short-circuited W(110)/Pca2_1-Hf0.5Zr0.5O2(001)/W(110) heterostructure, film: ordered alloy of 8 cation planes, biaxial strain: -1%, electrodes: bcc W strained to the film, interfaces: abrupt, single domain, P reference: cubic fluorite; TASK on r2SCAN+rVV10 geometries (remark: the same calculation in r2SCAN+rVV10 missed its lab check; includes any change in the interface's bonding); ferroelectric modulation of the electron barrier height (polarisation away from minus towards the electrode): -0.25 eV
wurtzite GaN(0001) slab between two RuAl(110) contacts held at equal potential, 8 cation planes in the film, lattice mismatch taken up by straining the CsCl-type RuAl, sharp-interface monodomain model; spin-polarized r2SCAN+rVV10 on geometries relaxed without spin (remark: the same calculation in r2SCAN+rVV10 missed its lab check; the electrode is strained by up to 7.6%; includes any change in the interface's bonding); ferroelectric modulation of the electron barrier height (polarisation away from minus towards the electrode): -0.43 eV
short-circuited Pt/BaTiO3/Pt heterostructure (tetragonal P4mm film, all layers (001)-oriented), 25 cation planes thick, ending in TiO2, fcc Pt strained to fit the film, abrupt single-domain model; LDA on r2SCAN+rVV10 geometries (remark: the same calculation in r2SCAN+rVV10 missed its lab check; carriers spilled into the film in r2SCAN+rVV10, so barriers and fields reflect a pinned band edge, not the interface; includes any change in the interface's bonding); ferroelectric modulation of the electron barrier height (polarisation away from minus towards the electrode): 0.48 eV
a shorted capacitor of wurtzite AlN (0001) between Mo(110) electrodes, 8 cation planes thick, bcc Mo strained to fit the film, abrupt single-domain model; r2SCAN+rVV10 (remark: this method missed its lab check; includes any change in the interface's bonding); ferroelectric modulation of the electron barrier height (polarisation away from minus towards the electrode): -0.63 eV; switching-induced shift of the electron injection barrier, extrapolated to a thick film (P away from minus toward the electrode): -0.62 eV; effective interfacial screening length: -0.020 Å